Simulation summary

Compound & Symmetry & System & Theory & Bulk modulus B [GPa] & experimental value \\
\hline
cubic tungstic oxide & - & - & PBE & 244 & WO3 (P21/c): bulk modulus 27 GPa \\
zinc-blende InP & F-43m & - & PBEsol+D3 & 67 & bulk modulus 71 GPa (cubic) \\
LiBiSn2O6 & R3 & - & SevenNet-0 (machine-learned potential) & 105 & - \\
GeSi4 & R-3m & - & PBEsol & 89 & - \\
hcp palladium & - & initial structure: hcp & PET-OMAD-S (machine-learned potential) & 196 & Pd (Fm-3m): bulk modulus 180.8 GPa (300 K) \\
ZrC (zirconium monocarbide) & F$\bar{4}$3m, cubic & at the lattice parameters of SnC & PBEsol & 157 & unstrained ZrC (Fm-3m): bulk modulus 209 GPa (ultrasonic) \\
AgNbO$_{3}$ (silver niobium oxide) & Fd$\bar{3}$m, cubic & - & PET-MAD-S 1.6+D3(BJ) (machine-learned potential) & 117 & - \\
fcc copper & - & - & PBE & 142 & bulk modulus 131 GPa (approximate) \\
Pb$_{2}$SbF & P4/mmm, tetragonal & - & SevenNet-0 (machine-learned potential) & 46 & - \\
SnOS & P2$_{1}$3, cubic & - & PBEsol & 93 & - \\
LiLaCdAs$_{2}$ & Pmmm, orthorhombic & at the lattice parameters of LiLaCdP$_{2}$ & PET-OMat-S (machine-learned potential) & 80 & - \\
CuAlSn2O6 & R3 & - & MACE-MPA-0 (machine-learned potential) & 166 & - \\
Ga4PN3 & P-43m & - & r2SCAN+SOC & 153 & - \\
InAl3N2P2 & Pm & - & PBE & 110 & - \\
Pb2GeSe3 & P-3m1 & - & PBE & 50 & - \\
cubic BZO & Pm$\bar{3}$m, cubic & at the lattice parameters of SrZrO$_{3}$ & PBEsol & 194 & - \\